[HSE06 hybrid DFT] SbInO3 (space group Cm): computed E_g (direct) = 4.970 eV, median ħω of optical transitions = 8.651 eV
[MACE-MPA-0 (machine-learned potential)] ScInTeS5 (space group P1) (remark: without LO-TO splitting): top zone-centre optical mode = 339 cm⁻¹
[r2SCAN meta-GGA] Hf3Zr3PtSb2 (hafnium zirconium platinum antimonide) (space group P-62m), biaxially strained by -0.5% in the (11-20) plane: ε_zz (z normal to the (11-20) plane) = 0.399 %
[HSE06 hybrid DFT] CaLaBiZrO6 (space group R3): photon energy at which the absorption coefficient reaches 10 μm⁻¹ = 5.191 eV, reflectivity at 589 nm = 11.98 %, n at 589 nm = 2.059, optical constant k at λ = 589 nm = 0.000, n at 193 nm = 2.715, optical constant k at λ = 193 nm = 0.657
[r2SCAN meta-GGA] intermetallic CrMn2 (space group Fd-3m): heat of formation = 0.54 eV per atom
[r2SCAN meta-GGA] MgZn6Te7 (magnesium zinc telluride) (space group R3m), biaxially strained by +1.5% in the (11-20) plane: harmonic mean of the directional hole effective masses = 0.270 m_e, E_strain = 3.608 meV per atom, average of the two in-plane principal stresses (tension taken as positive) = 1.364 GPa
[PET-OMat-S (machine-learned potential)] In2SnI4 (indium tin iodide) (space group C2/m) (remark: without LO-TO splitting): top zone-centre optical mode = 105 cm⁻¹
[PET-OMAD-S (machine-learned potential)] ZrVPd2Si4 (zirconium vanadium palladium silicide) (space group Pmmm): cell volume per atom = 14.2 Å³ per atom
[r2SCAN meta-GGA] TaNb3W2Mo6 (space group Immm), at 3 GPa: DOS within ~0.4 eV of E_F = 0.484 states/eV per atom
[GGA-PBEsol] intermetallic TaRh2 (space group Cmmm), biaxially strained by -0.75% in the (100) plane: cell volume per atom = 14.7 Å³ per atom
[r2SCAN+rVV10] HfZrTi2Se2Te6 (space group Pm) (remark: doubtful: it includes the strain energy of another functional's geometry): heat of formation = -1.03 eV per atom
[GGA-PBEsol] intermetallic LaCuSn2 (space group Cmcm): cell volume per atom = 23.6 Å³ per atom